N-type conduction in LiLaGe2 (space group Pnma, No. 62) was studied in HSE06 with spin–orbit coupling, where its Seebeck coefficient S at T = 600 K and doping concentration 1e+18 cm⁻³ equals 6 μV K⁻¹, its Seebeck coefficient S at T = 600 K and doping concentration 1e+19 cm⁻³ equals 6 μV K⁻¹, its Seebeck coefficient S at T = 600 K and doping concentration 1e+20 cm⁻³ equals 5 μV K⁻¹ and its Seebeck coefficient S at T = 600 K and doping concentration 1e+21 cm⁻³ equals -5 μV K⁻¹.
Within r²SCAN, Ba(AsF6)2 (space group Pm-3m, No. 221) is found to have an E_form of -2.68 eV atom⁻¹.
M'-YTaO4 (space group P2/c, No. 13) was studied in r²SCAN, where its temperature coefficient of the conduction band edge at room temperature (fixed lattice) equals -0.27 meV/K, its fixed-lattice zero-point renormalisation of the conduction band edge equals -263 meV and its CBM renormalization at room temperature without thermal expansion equals -302 meV.
Within r²SCAN, Sr3YbRhO6 (space group R-3c, No. 167) (at T = 300 K) is found to have a phonon thermal conductivity along the a axis of 4.2 W/mK, a lattice thermal conductivity along [010] of 4.2 W/mK and a κL,c of 7.4 W/mK.
Electrons in SrV2O6 (space group Pnma) was studied in HSE06 with spin–orbit coupling (remark: The electrons are so heavy that they may hop rather than move in bands, which the calculation assumes), where its Seebeck coefficient S at room temperature and doping concentration 1e+18 cm⁻³ equals -832 μV K⁻¹, its Seebeck coefficient S at room temperature and doping concentration 1e+19 cm⁻³ equals -634 μV K⁻¹, its Seebeck coefficient S at room temperature and doping concentration 1e+20 cm⁻³ equals -436 μV K⁻¹ and its Seebeck coefficient S at room temperature and doping concentration 1e+21 cm⁻³ equals -242 μV K⁻¹.
Sn(PF6)F (space group P1) was studied in r2SCAN+rVV10 and r2SCAN (remark: signs depend on the cell's orientation), where its piezoelectric tensor component e21 equals -0.14 C/m², its piezoelectric tensor component e22 equals -0.02 C/m², its piezoelectric tensor component e23 equals 0.02 C/m², its piezoelectric tensor component e24 equals 0.06 C/m², its piezoelectric tensor component e25 equals -0.11 C/m² and its piezoelectric tensor component e26 equals 0.10 C/m².
Within r2SCAN with spin–orbit coupling, hole-type charge carriers in hexagonal BaH2 is found to have a Seebeck coefficient S at room temperature and doping concentration 1e+18 cm⁻³ of 448 μV K⁻¹, a Seebeck coefficient S at room temperature and doping concentration 1e+19 cm⁻³ of 253 μV K⁻¹, a Seebeck coefficient S at room temperature and doping concentration 1e+20 cm⁻³ of 84 μV K⁻¹ and a Seebeck coefficient S at room temperature and doping concentration 1e+21 cm⁻³ of 27 μV K⁻¹.
Within r²SCAN, Hf2N2Se (space group P6_3/mmc, No. 194) is found to have an electron Fröhlich coupling constant of 0.738, an electron polaron binding energy of 42 meV, a polaron effective mass m*p (electron) of 0.49 m_0, a hole–LO-phonon Fröhlich coupling αh of 0.735, a binding energy of the hole polaron of 42 meV and a hole polaron effective mass of 0.50 m_0.
Within r²SCAN, KZn4P3 (space group R-3m, No. 166) (remark: has imaginary modes; without LO-TO splitting) is found to have a top zone-centre optical mode of 328 cm⁻¹.
Within r²SCAN, Ca2ZnHfS5 (space group Cmc21) is found to have a calcium phonon band centre of 157 cm⁻¹, a zinc phonon band centre of 143 cm⁻¹, a hafnium phonon band centre of 106 cm⁻¹ and a sulfur phonon band centre of 240 cm⁻¹.
Within r2SCAN+rVV10, Cs2Zn3S4 (space group Ibam) (at 300 K) is found to have a lattice thermal conductivity κL of an individual 100 nm crystallite along the a axis of 1.6 W/mK, a grain-interior phonon thermal conductivity parallel to b at 100 nm grain size of 1.5 W/mK and a κL ∥ c (within one 100 nm grain) of 0.97 W/mK.
Sr2GaGeN (space group P2_1/m, No. 11) was studied in r2SCAN with spin–orbit coupling (remark: The undoped crystal's own electrons and holes change the coefficient by 10 μV/K or more up to 10¹⁸ per cm³ at 300 K, up to 10¹⁹ at 600 K and up to 10²⁰ at 900 K, and the second set's often at heavier doping and lower temperature too. Those values hang on the gap, and on giving electrons and holes the same relaxation time. r2SCAN usually makes a gap too narrow. HSE06 gives these bands a gap of 0.50 eV), where its σ/τ in the direction of maximum conductivity at zero doping and T = 300 K equals 0.14 ×10¹⁸ per Ω m s, its σ/τ in the direction of maximum conductivity at zero doping and T = 600 K equals 2.9 ×10¹⁸ per Ω m s, its σ/τ in the direction of maximum conductivity at zero doping and T = 900 K equals 10 ×10¹⁸ per Ω m s, its electrical conductivity divided by relaxation time (undoped, second-best conducting axis, 300 K) equals 0.028 ×10¹⁸ per Ω m s, its electrical conductivity divided by relaxation time (undoped, second-best conducting axis, 600 K) equals 0.55 ×10¹⁸ per Ω m s and its electrical conductivity divided by relaxation time (undoped, second-best conducting axis, 900 K) equals 1.7 ×10¹⁸ per Ω m s.
InSb2S4Cl (space group C2/m, No. 12) was studied in HSE06, where its electronic contribution to the dielectric constant equals 8.10, its refractive index equals 2.85, its birefringence magnitude equals 0.735, its sub-gap reflectivity R equals 0.230 and its electronic polarizability αe equals 32.7 Å³ per formula unit.
Within r²SCAN, ZrPdSi (space group Pnma, No. 62) is found to have a F_vib including zero-point energy at 50 K of 39 meV per atom, a F_vib including zero-point energy at 100 K of 37 meV per atom, a F_vib including zero-point energy at 200 K of 23 meV per atom, a F_vib including zero-point energy at 298 K of -2 meV per atom, a F_vib including zero-point energy at 600 K of -118 meV per atom and a F_vib including zero-point energy at 1000 K of -331 meV per atom.
Rb6HgS4 (space group P6_3mc, No. 186) was studied in r2SCAN+rVV10 and r2SCAN, where its maximum thickness-shear-mode (TSM) coupling coefficient k² equals 9.8 %, its highest transverse thin-film piezoelectric coefficient e31,f equals 0.40 C/m² and its maximum energy harvesting figure of merit equals 2.2 GPa.
N-type conduction in GaAl3N4 (space group Pm, No. 6) was studied in r2SCAN with spin–orbit coupling, where its peak τ-scaled power factor σS²/τ at room temperature equals 2.2 ×10¹⁰ W/(m K² s), its peak τ-scaled power factor σS²/τ at 600 K equals 6.1 ×10¹⁰ W/(m K² s) and its peak τ-scaled power factor σS²/τ at 900 K equals 11 ×10¹⁰ W/(m K² s).